zircon (ZrSiO4), Al atom occupying a Si lattice site, charge 0, spin 1/2, about Cs symmetry, nucleus: Si with 4 O at 1.62 to 1.63 Å, 3.55 Å from the atom with the most spin, mean of 2 alike / HSE06 (remark: a lower, rearranged state exists; the isotropic part lacks core polarization) / ²⁹Si principal hyperfine coupling constant (smallest in magnitude): 0.45 MHz / ²⁹Si principal hyperfine coupling constant (intermediate in magnitude): 1.37 MHz / largest-magnitude principal value of the ²⁹Si hyperfine tensor: 1.43 MHz
cassiterite (SnO2), defect pair of a Zn atom occupying a Sn lattice site and an O monovacancy, ground-state configuration in each charge state / DD-r2SCAN (remark: not checked against measurements) / relaxation volume at charge +2, Fermi level at the top of the valence band: 1.9 Å^3 / relaxation volume in charge state +2 with the Fermi level at the conduction band minimum: 19.1 Å^3 / dE_f/dε_∥ ((001) biaxial strain, tension positive, charge state +2, EF = E_VBM): 53 meV/% / rate of change of the formation energy with uniaxial-stress tensile strain along [100], q = +2, Fermi energy at the valence band edge, lowest value over orientations: -24 meV/% / max ∂E_form/∂ε for [100] uniaxial stress, tension positive, maximum taken over orientations, charge state q = +2, εF = VBM: 46 meV/%
a-InGaZnO (In:Ga:Zn = 2:1:3), Zn atom (bonded to 4 O; to 5 O without the defect; 3.71 Å from the defect) at an O vacancy with one H 3.7 Å away (charge +1; as H on metal; the missing O was bonded to 3 In and 2 Zn; the metals nearest to the vacant site are Zn at 2.2 Å, In at 2.2 Å, In at 2.3 Å, In at 2.5 Å and Zn at 2.5 Å) / r2SCAN (remark: not checked against measurements; a learned potential made the glass; without the cell's charged background, about 0.2 eV higher per unit of positive charge; with the core hole its sign may differ) / Zn 1s XPS binding energy shift (initial-state approximation) referenced to the mean of all Zn sites in the defect-free film: -0.43 eV / Zn 1s binding energy shift in the initial-state approximation, relative to the same atom without the defect: 0.07 eV
inward migration of fluorine at the Ni/Si-terminated (010) surface of NiSi, in the b < a < c setting, the least strongly adsorbed atom of 5.2 F atoms/nm² (3 atoms/cell), the others still on the surface, from the most stable site in the top 2.15 Å to the most stable site 2.15 to 4.3 Å below the surface / BEEF-vdW on rescaled rev-vdW-DF2 geometries (remark: not checked against measurements; a host atom moved far off its site; metastable, as a structure with a displaced host atom lies lower; a whole plane shifted sideways, so it may depend on the slab's size) / ZPE-uncorrected overall barrier: 1.27 eV
Mo(CH2CHCH2)4 + SiH2Cl2 → Mo(CH2CHCH2)3Cl + SiH2ClCH2CHCH2 TS (ligand exchange, gas phase), via the spin-singlet route / ωB97X-D3(BJ) / magnitude of the imaginary wavenumber: 47 cm-1 / Hirshfeld partial charge summed over the first reactant's atoms: 0.56 e
low-density amorphous InGaZnO4 (5.24 g/cm³), O vacancy with one H 2.5 Å away (charge 0; as H on metal; the missing O was bonded to 1 In, 1 Ga and 1 Zn; the metals nearest to the vacant site are In at 2.0 Å, Zn at 2.2 Å, In at 2.6 Å, Ga at 3.1 Å and Zn at 3.1 Å) / HSE06 (remark: not checked against measurements; a learned potential made the glass; a separate and much higher structure than the next lower charge's) / energy measured from the midpoint of the two neighbouring charge states' energies (never thermodynamically stable if positive): 1.93 eV
low quartz (SiO2), defect pair of an Al atom occupying a Si lattice site and an interstitial F atom, M_tot = 1 μ_B at q = -1, M_tot = 0 μ_B at q = -2 / HSE06 (remark: it has rearranged away from the named sites; the pair isn't bound at some charges; such energies were too low in their lab check) / vertical photoluminescence energy for electron capture at charge -1: 2.18 eV / vertical optical transition energy for electron ionization at q = -2: 5.84 eV / Eem for hole capture at q = -2 (vertical, if radiative): 1.98 eV / E_opt (vertical), hole photoionization to the valence band from charge -1: 5.64 eV
elementary step MoF5(ads) + Si(ads) → MoF4(ads) + SiF(ads) on Si-terminated Mo3Si(110) at a precoverage of 8.9 Si nm⁻², slab cell with a surface area of 1.35 nm² / r2SCAN+rVV10//rev-vdW-DF2 (remark: the same calculation in rev-vdW-DF2 missed its lab check on clean surfaces' barriers; the clean surface's value is doubtful; only an estimate, as no saddle converged) / ETS(covered) − ETS(clean), both relative to the gas phase: 0.66 eV